Simulation summary

- (C4H6O2N2)(C4H4O4) (space group P-1): r2SCAN+rVV10 hole mass along an axis tilted 12° from [1−10] 1.6 m_0, hole mass along an axis tilted 14° from [10−1] 3.7 m_0, hole mass along an axis tilted 28° from [111] 25 m_0
- nickel cobalt chloride Ni2CoCl6 (space group C2/m): r2SCAN+U+rVV10 hole eff. mass (b direction) 1.6 m_0, hole mass along an axis tilted 25° from [101] 2.5 m_0
- C6H16N2S4W (space group P-1): r2SCAN+rVV10 effective mass of holes at 4° to the a-axis 1.1 m_0, mh* (6° from c) 4.3 m_0
- sodium manganese fluoride NaMnF4 (space group P21/c): r2SCAN+U mh* (2° from c) 2.1 m_0, hole eff. mass (b direction) 3.7 m_0, valence-band hole effective mass at an angle of 2° to the reciprocal axis a* 29 m_0
- barium copper selenide BaCu2Se2 (space group Pnma): DFT-r2SCAN hole eff. mass (b direction) 0.28 m_0, effective hole mass along the crystallographic c axis 1.4 m_0, hole mass along the a-axis 1.7 m_0
- LiTaF6 (space group R-3): DFT-r2SCAN hole eff. mass (ab plane) 15 m_0, effective hole mass along the crystallographic c axis 12 m_0
- C6H9N5Pd (space group P-1): r2SCAN+rVV10 hole mass along the a-axis 1.6 m_0
- barium strontium titanium oxide Ba3SrTi4O12 (space group I4mm): DFT-r2SCAN hole eff. mass (ab plane) 1.0 m_0
- potassium molybdenum phosphide K6MoP4 (space group P63mc): r2SCAN+rVV10 hole eff. mass (ab plane) 3.2 m_0, effective hole mass along the crystallographic c axis 8.6 m_0
- Rb5TaS4F2 (space group Amm2): r2SCAN+rVV10 hole eff. mass (b direction) 2.9 m_0, effective hole mass along the crystallographic c axis 12 m_0
- rubidium samarium scandium telluride Rb3SmSc2Te6 (space group C2/m): r2SCAN+rVV10 hole mass along the a-axis 0.33 m_0, hole eff. mass (b direction) 0.35 m_0, hole effective mass perpendicular to the ab plane 2.9 m_0
- calcium lanthanum niobium oxide Ca2LaNbO6 (space group Pc): DFT-r2SCAN hole mass along an axis tilted 6° from [10−1] 3.2 m_0, hole eff. mass (b direction) 4.6 m_0, valence-band hole effective mass at an angle of 25° to the reciprocal axis a* 9.6 m_0